{"formula": "monoclinic Ge1 Se10 Sn4", "sg": "No. 12", "case": "two-dimensional (2D) nanosheet, layer number N = 1", "xc": "rVV10", "formation energy [eV/atom]": -0.15}
{"formula": "monoclinic Ir1 O4 Ta1", "sg": "No. 12", "case": "(100) face, 11.9 Å thick film", "xc": "DFT-HSE06", "electron affinity [eV]": 4.74}
{"formula": "monoclinic Ag1 Mg1 O6 Se2", "sg": "No. 12", "case": "Se-site Sb (SbSe), 1/6 substitution", "xc": "AM05", "remark": "doubtful: the average over energy may be far from the value at the Fermi level itself, and can even change the other way", "density of states within about 0.4 eV of the Fermi level [states/eV per atom]": 0.321}
{"formula": "CuAuSn", "sg": "F-43m", "case": "(110) surface, 10.7 Å film", "xc": "DFT-r2SCAN", "surface energy [J/m2]": 0.85}
{"formula": "BaPt3", "sg": "C2/m", "case": "Hf substituting for Ba (20-fold site), 1 in 9", "xc": "DFT-HSE06", "remark": "doubtful: it includes the strain energy of another functional's geometry", "substitution energy [eV]": 1.02}
{"formula": "hexagonal Rb1 Sc1 Te2", "sg": "No. 194", "xc": "DFT-PBEsol", "lowest optical phonon at the zone centre (negative if imaginary) [cm⁻¹]": 32.12}
{"formula": "orthorhombic Bi1 Li1 Na2 O4", "sg": "No. 69", "xc": "DD-r2SCANH", "theoretical band gap [eV]": 3.11}
{"formula": "Cd4Hg2MgZnTe8", "sg": "P1", "xc": "PET-OMat-S+D3(BJ) (machine-learned potential)", "formation energy [eV/atom]": -0.34}
{"formula": "NpTe", "sg": "Fm-3m", "case": "(110) surface, 8.6 Å film", "xc": "DFT-r2SCAN", "remark": "doubtful: it includes the strain energy of another functional's geometry", "surface energy [J/m2]": 0.39}
{"formula": "Rb2PdO2", "sg": "Cmc21", "case": "(010) surface, 11.2 Å film", "xc": "DFT-HSE06", "surface energy [J/m2]": 0.58}
{"formula": "monoclinic Ba2 Pd1 Pt1", "sg": "No. 11", "case": "(010) face, 4.6 Å thick film", "xc": "DFT (LDA)", "theoretical band gap [eV]": 0.00}
{"formula": "monoclinic Ag3 Au7", "sg": "No. 12", "xc": "DFT-PBEsol", "volume [Å³/atom]": 16.8}